crystal; space group; functional; EPC constant λ
YbAu; Pm-3m; linear response in PBEsol; 0.20
Nb2MoGe; Ama2; linear response in r2SCAN; 0.48
intermetallic Na₂SrZn; P4mm; linear response in PBEsol; 0.24
C15 LaRh₂; -; linear response in PBEsol; 0.29
TiAl3-type Pd₃Tl; -; linear response in PBEsol; 0.12
ThRhGe₃ (thorium rhodium germanide); I4mm; linear response in PBEsol; 0.34
perovskite CaH₃Pd; -; linear response in PBEsol; 0.27
intermetallic AcAu₂; P6/mmm; linear response in PBEsol; 0.44
intermetallic RaSrHg; I4mm; linear response in PBEsol; 0.40
intermetallic BaPd₅; P6/mmm; linear response in PBEsol; 0.36
intermetallic SrCd₂; P6₃/mmc; linear response in PBEsol; 0.39
intermetallic Pd₃Al₂; I4/mmm; linear response in PBEsol; 0.29
LiCePd2P2; P-3m1; linear response in PBEsol; 0.49
Th₂PtSi₃ (thorium platinum silicide); Imm2; linear response in PBEsol; 0.30
V₃Re₄Si (vanadium rhenium silicide); Im3̄m; linear response in PBEsol; 0.30
intermetallic ThPb₃; Pm3̄m; linear response in r2SCAN; 0.97
Ac3Pt5; P-62m; linear response in PBEsol; 0.26
TlPb3Se4; Pm-3m; linear response in PBEsol; 1.46
Ba₂ZnAlGe₂ (barium zinc aluminum germanide); P6̄m2; linear response in PBEsol; 1.32
intermetallic RaAcAu₃Pb; P3m1; linear response in PBEsol; 0.44
NaLi2; Fd-3m; linear response in PBEsol; 0.24
anatase IrO2; I41/amd; linear response in PBEsol; 0.37
Ca₂N (calcium nitride); R3̄m; linear response in PBEsol; 0.10
intermetallic Mo₅Re₃; P4̄m2; linear response in PBEsol; 1.19
TaAs2S2; P3m1; linear response in PBEsol; 0.74
Sc2TcZn; Fm-3m; linear response in PBEsol; 0.47
CaRuB (calcium ruthenium boride); P4/nmm; linear response in PBEsol; 0.34
intermetallic ScNi; Pm3̄m; linear response in PBEsol; 0.26
Ba₄AgPbP (barium silver lead phosphide); P4/mmm; linear response in PBEsol; 0.33
AsHPd; Imma; linear response in PBEsol; 0.75
Mg2AlB6; P6/mmm; linear response in r2SCAN; 0.43
intermetallic LuYHg₂; Fm3̄m; linear response in PBEsol; 0.51